{"formula": "gas-phase reaction ZrCl3(NEtMe) → ZrCl3 + NEtMe", "xc": "PBE0-D3(BJ)", "R(Zr-N_LG) in the reactant, LG = leaving group [Å]": 1.969, "total bond order to the leaving ligand (Wiberg-Mayer analysis)": 1.14, "relaxed force constant (1/compliance constant) of the scissile bond [N/m]": 363, "Bader charge of the leaving ligand in the reactant [e]": -0.43, "bond snapping energy (electronic, unrelaxed fragments) [kJ/mol]": 408}
{"formula": "gas-phase reaction Zr(NMe2)3 → Zr(NMe2)2 + NMe2", "xc": "PBE0-D3(BJ)", "R(Zr-N_LG) in the reactant, LG = leaving group [Å]": 2.038, "total bond order to the leaving ligand (Wiberg-Mayer analysis)": 1.01, "relaxed force constant (1/compliance constant) of the scissile bond [N/m]": 280, "Bader charge of the leaving ligand in the reactant [e]": -0.61, "bond snapping energy (electronic, unrelaxed fragments) [kJ/mol]": 396}
{"formula": "gas-phase reaction ZrCp2(NMe2)2 → ZrCp2(NMe2) + NMe2", "xc": "PBE0-D3(BJ)", "R(Zr-N_LG) in the reactant, LG = leaving group [Å]": 2.088, "total bond order to the leaving ligand (Wiberg-Mayer analysis)": 0.92, "relaxed force constant (1/compliance constant) of the scissile bond [N/m]": 236, "Bader charge of the leaving ligand in the reactant [e]": -0.58, "bond snapping energy (electronic, unrelaxed fragments) [kJ/mol]": 331}
{"formula": "gas-phase reaction Zr(NMe2) → Zr + NMe2", "xc": "PBE0-D3(BJ)", "remark": "a ground state's spin is unsure", "R(Zr-N_LG) in the reactant, LG = leaving group [Å]": 1.971, "total bond order to the leaving ligand (Wiberg-Mayer analysis)": 1.24, "relaxed force constant (1/compliance constant) of the scissile bond [N/m]": 341, "Bader charge of the leaving ligand in the reactant [e]": -0.53, "bond snapping energy (electronic, unrelaxed fragments) [kJ/mol]": 351}